{"formula": "HfGe2/Si(100) interface", "xc": "r²SCAN with HSE06 band edges", "ΦBn [eV]": 0.40, "ΦBp [eV]": 0.72}
{"formula": "β′-TaRu(110)/tetragonal AgGaSe2(110) contact", "xc": "r²SCAN+rVV10 with HSE06 band edges", "remark": "this method failed a lab check: a barrier's change between two metals on one substrate", "ΦBn [eV]": -0.12, "ΦBp [eV]": 1.51}
{"formula": "monolayer WSi2N4 in contact with Pd(110)", "xc": "r²SCAN+rVV10 with HSE06 band edges", "remark": "this method failed a lab check: a barrier's change between two contacts, against spectra", "ΦBn [eV]": 1.042, "ΦBp [eV]": 1.652}
{"formula": "ZrO2(111) (baddeleyite structure)/K(110) interface", "xc": "r²SCAN+rVV10 with HSE06 band edges", "ΦBn [eV]": 0.30}
{"formula": "tetragonal NbPd3(101)/tetragonal CdSnAs2(110) contact", "xc": "r²SCAN+rVV10 with HSE06 band edges", "remark": "this method failed a lab check: a barrier's change between two metals on one substrate", "ΦBn [eV]": -0.03, "ΦBp [eV]": 0.22}
{"formula": "Nb4N5/BAs(110) interface", "xc": "r²SCAN with HSE06 band edges", "remark": "this method failed its lab check", "ΦBn [eV]": 1.46, "ΦBp [eV]": 0.30}
{"formula": "amorphous MgO–SiGe3 interface", "xc": "r²SCAN with hybrid band edges", "remark": "a learned potential made the glass; this method failed its lab check", "conduction band discontinuity (MgO relative to SiGe3) [eV]": 1.862, "valence band discontinuity (barrier for holes) [eV]": 2.981}
{"formula": "Y3Au2/AlAs(001) interface", "xc": "r²SCAN with HSE06 band edges", "remark": "this method failed its lab check", "ΦBn [eV]": 0.24, "ΦBp [eV]": 1.75}
{"formula": "Zr-terminated CaZrO3(010) (orthorhombic perovskite structure)/Sn(100) interface", "xc": "r²SCAN+rVV10 with HSE06 band edges", "ΦBn [eV]": 1.93}
{"formula": "GaN(10−10) (wurtzite structure)/Nb(110) interface", "xc": "r²SCAN+rVV10 with HSE06 band edges", "ΦBn [eV]": 1.15, "experiment": "Nb on GaN: Schottky barrier for electrons 0.63 eV (n-type, ideality factor 1.5)"}
{"formula": "P63/mmc La(0001) on P42/nmc HgI2(001)", "xc": "r²SCAN+rVV10 with HSE06 band edges", "remark": "this method failed a lab check: a barrier's change between two metals on one substrate", "ΦBn [eV]": 0.06, "ΦBp [eV]": 1.71}
{"formula": "monoclinic Sr2Ru3O10(10-1)/rhombohedral NaInS2(10-14) contact", "xc": "r²SCAN+rVV10 with HSE06 band edges", "remark": "this method failed a lab check: a barrier's change between two metals on one substrate", "ΦBn [eV]": 1.77, "ΦBp [eV]": 1.03}
{"formula": "hexagonal NbSi2(10-10)/rhombohedral CdCl2(0001) contact", "xc": "r²SCAN+rVV10 with HSE06 band edges", "remark": "this method failed a lab check: a barrier's change between two metals on one substrate", "ΦBn [eV]": 0.28, "ΦBp [eV]": 4.58}
{"formula": "ErAu2 on 6H-SiC(000-1)", "xc": "r²SCAN with HSE06 band edges", "remark": "this method failed its lab check; 4f levels left out", "ΦBn [eV]": 2.17, "ΦBp [eV]": 0.74}
{"formula": "amorphous Al2Si2O7–InGaAs2 interface", "xc": "r²SCAN with hybrid band edges", "remark": "a learned potential made the glass; this method failed its lab check", "conduction band discontinuity (Al2Si2O7 relative to InGaAs2) [eV]": 4.324, "valence band discontinuity (barrier for holes) [eV]": 3.711}
{"formula": "orthorhombic ScGe2(010)/orthorhombic Ag2O3(010) contact", "xc": "r²SCAN+rVV10 with HSE06 band edges", "remark": "this method failed a lab check: a barrier's change between two metals on one substrate", "ΦBn [eV]": 0.38, "ΦBp [eV]": 1.32}
{"formula": "Ta2O5(111) (B-type pentoxide structure)/Sn(100) interface", "xc": "r²SCAN+rVV10 with HSE06 band edges", "ΦBn [eV]": 1.14}
{"formula": "Ti3Au/SiGe(110) interface", "xc": "r²SCAN with HSE06 band edges", "remark": "this method failed its lab check", "ΦBn [eV]": 0.57, "ΦBp [eV]": 0.47}
{"formula": "hexagonal Ti2AlC(0001)/tetragonal ZnSnP2(110) contact", "xc": "r²SCAN+rVV10 with HSE06 band edges", "remark": "this method failed a lab check: a barrier's change between two metals on one substrate", "ΦBn [eV]": 0.72, "ΦBp [eV]": 1.00}
{"formula": "Fm-3m YSe(100) on P213 ZrOS(100)", "xc": "r²SCAN+rVV10 with HSE06 band edges", "remark": "this method failed a lab check: a barrier's change between two metals on one substrate", "ΦBn [eV]": 0.54, "ΦBp [eV]": 2.94}
{"formula": "orthorhombic Co2Si(101)/InSe(0001) (P-6m2) contact", "xc": "r²SCAN+rVV10 with HSE06 band edges", "remark": "this method failed a lab check: a barrier's change between two metals on one substrate", "ΦBn [eV]": 0.52, "ΦBp [eV]": 0.58}
{"formula": "hexagonal Ta2AlC(0001)/cubic BaSnO3(110) contact", "xc": "r²SCAN+rVV10 with HSE06 band edges", "remark": "this method failed a lab check: a barrier's change between two metals on one substrate", "ΦBn [eV]": -0.79, "ΦBp [eV]": 3.38}
{"formula": "amorphous Ta1O1.82N0.45 on Si", "xc": "r²SCAN with hybrid band edges", "remark": "a learned potential made the glass; this method failed its lab check", "conduction band discontinuity (Ta1O1.82N0.45 relative to Si) [eV]": 0.423, "valence band discontinuity (barrier for holes) [eV]": 2.636}
{"formula": "TaB2/SiGe(100) interface", "xc": "r²SCAN with HSE06 band edges", "remark": "this method failed its lab check", "ΦBn [eV]": 0.66, "ΦBp [eV]": 0.37}